According to r2SCAN+rVV10, the Cu(001)/P4mm-PbZr0.5Ti0.5O3(001)/Cu(001) junction in short circuit (16 cation planes thick, ending in (Zr,Ti)O2 below and PbO above, ordered alloy, fcc Cu strained to fit the film, single domain, polarized toward the top interface, at the interface that the polarization points toward) (remark: not checked against measurements) has a Pb(film)–Cu(electrode) contacts per unit interface area of 12.6 per nm², a d_min(Pb_film–Cu_electrode) of 2.70 Å and an average Pb(film)–Cu(electrode) bond length of 2.78 Å.
According to DFT-r2SCAN, a monolayer of TiOF2 isostructural with NbOI2 (in a form with no polar shift, on its own relaxed lattice) (remark: not checked against measurements; the polar form is unstable) has an E − E_polar of 128.21 meV per 8-atom cell.
According to rev-vdW-DF2, the elementary step CH3CH2I* → CH3CHI* + H* on C6H6-covered Mo(110) with 1.7 preadsorbed C6H6 per nm² (1.75 nm² cell) (remark: this method missed its lab check on clean surfaces' barriers; only an estimate, as no saddle converged; a reactant or product has no intact minimum; further bonds break past the saddle) has an energy barrier for the surface reaction from the adsorbed initial state of 0.20 eV.
According to DFT-PBEsol, the band of the bend of OH bonded to two Hf (the highest in wavenumber of 4 such; one mode per cell) at the reacting site after the step O-H* + SiH3(NSi2H6) → O-SiH3* + disilazane on hydroxylated m-HfO2(-111) with 2.3 terminal and 2.3 bridging OH groups per nm² (1.3 nm² cell) (remark: not checked against measurements; the product may have lower forms) has a per-cell infrared absorption intensity for light polarized normal to the surface of 0.8 km/mol.
According to BEEF-vdW on rev-vdW-DF2 geometries, an ordered monolayer of the alkyne C14H26 (R-C≡CH → RCC* + ½ H2, R = dodecyl) on bare NiAl(110) (remark: not checked against measurements; a small difference, which magnifies errors) has an energy change per molecule added on taking the packing density from 3.46 to 4.33 per nm² (negative if energy is released) of -2.8 eV.
At the r2SCAN ΔSCF on r2SCAN+rVV10 geometries level, a surface Ge atom (bonded to 3 Ge, and to F of the adsorbate; 0.4 Å below the adsorbate-free surface's top heavy atom) beside reacted SF4 (split into F2S (on Ge) and 2 × F (on Ge)) on bare Ge(100), with buckled dimers (p(2×2)) (coverage 0.78 per nm²) (remark: its lab check passed, but had no case like this; a 3p hole stands in for the 3d one; other products may be lower) shows a Ge 3d5/2 binding energy (referenced to the vacuum level of the adsorbate-free surface, calibrated to one measured line) of 34.14 eV, a binding energy offset of the germanium 3d5/2 photoemission peak from the substrate's own peak of 0.34 eV, a ΔBE_initial(Ge 3d5/2) vs. substrate peak of 0.08 eV and a final-state contribution to the Ge 3d5/2 core-level shift relative to the substrate peak of 0.26 eV.
At the r2SCAN on HSE06 geometries level, Zr on Si's site next to interstitial O in alpha-quartz SiO2 (P3221) (charge -1, spin 1/2, about C1 symmetry, nucleus: Zr with 5 O at 1.95 to 2.06 Å, part of the defect, 2.06 Å from the atom with the most spin) shows a ⁹¹Zr quadrupole coupling constant CQ of -36.1 MHz and a net spin within the atom's Voronoi cell of -0.019 electrons.
According to DFT-r2SCAN, Co diffusing by the vacancy mechanism in orthorhombic ZrSi2 (Cmcm, #63) (on Si's site, paired with a vacancy of Si, axes c < a < b) (remark: not checked against measurements) has a solute–vacancy binding enthalpy at 0 K (positive when the pair is bound) of 0.93 eV.
At the LAK on r2SCAN geometries level, an O atom (bonded to 1 In, 1 Ga and 2 Zn; 3.98 Å from the defect) at an O vacancy with one H 2.3 Å away (charge -1; as H on metal; the missing O was bonded to 3 In and 1 Ga; the metals nearest to the vacant site are In at 1.9 Å, In at 1.9 Å, Ga at 2.1 Å, In at 2.6 Å and Ga at 3.6 Å) in amorphous InGaZnO4 (remark: such values missed their lab check; a learned potential made the glass; it may ionize in a larger cell; metals trap two of the electrons, and in HSE06 such forms are almost never as stable as charge +1) shows a ¹⁷O QCC (C_Q) of 2.10 MHz.
According to r2SCAN-D4//ωB97X-D3(BJ), the gas-phase dissociative ionization e⁻ + SbCl3(py) → SbCl3 + pyridine⁺ + 2 e⁻ (py: pyridine) (remark: not checked against measurements) has a thermochemical threshold at 0 K of 9.35 eV.
According to ωB97M-V/SMD//B3LYP-D4, the aqueous cleavage of the Zn-Te bond of Zn(OH)(H2O)2-TeH (a cluster model of ZnTe) by acid hydrolysis with H3O⁺ (3 further explicit waters, etchant at 1 mol/L, hydrolysis) (remark: this method missed its lab check; includes the metal's uptake of water; the metal may hold too few waters) has a free energy of the pre-reaction complex with respect to the isolated reactants at 25 °C of -39.7 kJ/mol, a relative Gibbs free energy of the Zn–Te cleavage TS at 25 °C (separated reactants = 0) of 0.6 kJ/mol and a Gibbs free energy of the product complex relative to the separated reactants at 25 °C of -21.4 kJ/mol.
At the BEEF-vdW on rev-vdW-DF2 geometries level, an ordered monolayer of the amine C18H39N (R-NH2 → RNH2*, R = octadecyl) on unmodified iridium (111) (4.49 molecules per nm², 2 per cell) (remark: not checked against measurements) shows a WF of the uncoated surface of 5.72 eV.
At the TASK on r2SCAN geometries level, Zn2SnO4 (P4122) with Ce on 3.12% of the Zn sites (7.7×10²⁰ cm⁻³) (periodic array of neutral dopants, site beside 4 O, at the undoped r2SCAN lattice, no spin-orbit coupling) (remark: not checked against measurements; the relaxation didn't fully converge; one dopant per cell can't show mixed charge states) shows a free electrons per dopant of 1.
According to ωB97M-V/SMD//B3LYP-D4, Si-Si cleavage by OH⁻(aq) in SiGe modeled as the SiF3-Si(GeH3)3 cluster (3 further explicit waters, etchant at 1 mol/L, an alternative to the lowest path found, associative path) (remark: this method missed its lab check) has a ΔG‡ at 25 °C (maximum rise in G from the reactants or any prior minimum) of 53.7 kJ/mol.
At the DFT-r2SCAN level, interstitial O next to interstitial O in monoclinic ZrO2 (P21/c) (charge +1, at a 3-fold site of O, C1 symmetry, atom: the defect's O with the longer distance to its nearest O, with 1 O and 3 Zr as neighbours) shows an on-site force constant along the stiffest axis (all other atoms fixed) of 27.9 eV/Å², a middle eigenvalue of the on-site force-constant matrix with all other atoms held fixed of 11.0 eV/Å² and a smallest eigenvalue of the on-site force-constant matrix with all other atoms held fixed of 6.68 eV/Å².
According to RPBE//r2SCAN+rVV10, the reaction O-H* + O-Ti(OH)3* → (O)2Ti(OH)2* + H2O (condensation; following O-H* + TiCl4 → O-TiCl3* + HCl and then O-TiCl3* + H2O → O-TiCl2(OH)* + HCl and then O-TiCl2(OH)* + H2O → O-TiCl(OH)2* + HCl and then O-TiCl(OH)2* + H2O → O-Ti(OH)3* + HCl; the grafted Ti is bonded to two O of the surface) on hydroxylated TiO2 (anatase) (001), 4.7 terminal OH/nm^2 (1.28 nm² cell) (remark: not checked against measurements; the path ends above the lowest product, and the step's own rise may be far lower) has an overall energy barrier including desorption (largest rise from any state to a later one) of 1.45 eV.
According to RPBE, bulk diffusion of Ca in fcc Rh (remark: the same calculation in r2SCAN missed its lab check) has a sum of migration energy and any defect formation energy of 2.91 eV.
According to r2SCAN+rVV10 on rescaled rev-vdW-DF2 geometries, a single Pd dopant replacing a host atom 4.6 Å under the Ru(10-10) surface (remark: the same calculation in rev-vdW-DF2 missed its lab check on pure metals) has an E_sub (Pd replacing Ru, solid Pd and Ru as references) of 0.49 eV.
According to r2SCAN+rVV10, the reaction N(surface) + 3/2 F2(g) → 3 F(surface) + 1/2 N2(g) on GaN(0001) with a 3:4 F:top-layer Ga ratio, after substitution of 5.7 N nm⁻² by 3 F apiece (1.05 nm² cell) (remark: not checked against measurements; a rebuilt layer, which a real surface needn't reach; the polar slab has an unscreened field) has an integral reaction energy at this coverage, averaged from zero coverage of -10.08 eV.
At the rev-vdW-DF2//r2SCAN+rVV10 level, the reaction O-H* + SiH3(NiPr2) → O-SiH3* + HNiPr2 (first ligand exchange) on hydroxylated In2O3 (bixbyite) (111), 3.4 bridging OH/nm^2 (1.78 nm² cell) (remark: r2SCAN+rVV10 missed its lab check on barriers; a barrierless path may exist; a lower path may exist; the path ends above the lowest product, and the step's own rise may be far lower; the saddle may be that of another motion) shows an overall energy barrier including desorption (largest rise from any state to a later one) of 1.09 eV.
According to DFT-r2SCAN, cubic AlN (F-43m, #216) (in tension along [100], other stresses relaxed) has a lowest phonon frequency at 15% tensile strain (small-supercell wavevectors, translational modes excluded, negative if imaginary) of 5.61 THz and a lowest phonon frequency at 20% tensile strain (small-supercell wavevectors, translational modes excluded, negative if imaginary) of 5.07 THz.
At the DFT-r2SCAN level, 4H-SiC (P63mc) doped with 3.8×10²⁰ cm⁻³ In (0.781% of the C sublattice) (periodic array of neutral dopants, site beside 4 Si (hexagonal), at the undoped r2SCAN lattice, site symmetry 3m, no spin-orbit coupling) (remark: not checked against measurements; another form is close in energy, and other methods may prefer it) shows a hole–dopant scattering potential (rms matrix element × cell volume) for states 0.31 Å⁻¹ apart and 0.06 eV from the band edge of 75 eV Å³.
According to DFT-HSE06, interstitial H near the interface of Al2SiO5 on GaN(0001) (5.0 Å into the amorphous Al2SiO5 from interface 1, the Ga face, (0001), of GaN against Al2SiO5, bonded to 1 O at charge +1, bonded to 1 Si at charge -1) (remark: one site in one model; a metastable level; the H stays a proton, with its electrons on the stack's own atoms; this method missed its lab check; includes rebonding) has a ΔQ between the relaxed geometries of charge states 0 and -1 of 9.1 amu^½ Å.
According to RPBE//rev-vdW-DF2, SiCl4 adsorbed on Co/Si-terminated CoSi(100) precovered with 1.3 iPr-amd per nm² (1.56 nm² cell, iPr-amd: N,N'-diisopropylacetamidinate) (remark: the same calculation in rev-vdW-DF2 missed its lab check on clean surfaces) has a binding energy to the surface (negative if bound) of 1.22 eV.